Crystal  Space group  System  Method  Remark  Energy of formation [eV/atom]  measured
trigonal In3P2As  P3m1, trigonal  ordered, space group P3m1, 33% unlike pairs  MACE-MPA-0+D3(BJ) (machine-learned potential)  -  -0.18  -
tetragonal VMoO5 (vanadium molybdenum oxide)  I4mm, tetragonal  -  PBEsol  -  -2.08  -
SnO  Cmc21  -  LDA  doubtful: it includes the strain energy of another functional's geometry  -1.38  SnO (tetragonal, P4/nmm): formation enthalpy = -286 kJ/mol
Li2ClBr  P3m1  -  SevenNet-l3i5 (machine-learned potential)  -  -1.74  -
monoclinic RbK5Mn2O7 (rubidium potassium manganese oxide)  Pc, monoclinic  -  PBE+U  -  -1.75  -
MoSiC2  P-4m2  -  PBE  -  0.40  -
NbFeB  P-62m  -  MACE-MPA-0 (machine-learned potential)  -  -0.56  -
rhombohedral BiTiO3 (bismuth titanium oxide)  R3m, rhombohedral  -  PBEsol  doubtful: it includes the strain energy of another functional's geometry  -2.05  -
trigonal Ga3PAs2  P3m1, trigonal  ordered, space group P3m1, 17% unlike pairs  PBE  -  -0.35  -
monoclinic MoRuGe2 (molybdenum ruthenium germanide)  P2_1, monoclinic  -  PBEsol  -  -0.23  -
orthorhombic Pb3C2Ge  Cmc2_1, orthorhombic  -  TPSS  doubtful: it includes the strain energy of another functional's geometry  1.17  -
monoclinic BiAl3O6 (bismuth aluminum oxide)  Cm, monoclinic  -  r2SCAN  doubtful: it includes the strain energy of another functional's geometry  -2.54  -
trigonal Ga4TeSeS2  P3m1, trigonal  -  PBE+D3(BJ)  -  -0.54  -
Zr2Pt2SSe7  P3m1  -  PBE+D3(BJ)  -  -0.89  -
trigonal HfZr3Nb2N6 (hafnium zirconium niobium nitride)  P3m1, trigonal  -  PW91  doubtful: it includes the strain energy of another functional's geometry  -1.53  -
cubic Re2CoSi (rhenium cobalt silicide)  F-43m, cubic  -  WC  doubtful: it includes the strain energy of another functional's geometry  0.04  -